Simulation summary

Q: What does transition-state theory on rev-vdW-DF2//r²SCAN+rVV10 (no better than guessing on published processes) give for the initial uptake of tricarbonyl(trimethylenemethane)ruthenium after the inhibitor acetylacetone (enol) (100 Pa; a layer with a one-molecule gap in each cell wherever it stays) on clean Co(0001) vs. amorphous SiO2 with 4.1 OH/nm² (precursor at 10 Pa) (remark: this method missed its lab check on sticking probabilities; first steps on ideal surfaces, not a film's selectivity; one patch of a glass that a learned potential made; the reference surface relaxed to a lower form; the slab has a lower form; this approach missed its lab check on selectivity; uptake on Co(0001) may be too high)?
A: The log10 of the uptake rate ratio of Co(0001) to SiO2 at 150 °C is 8.7.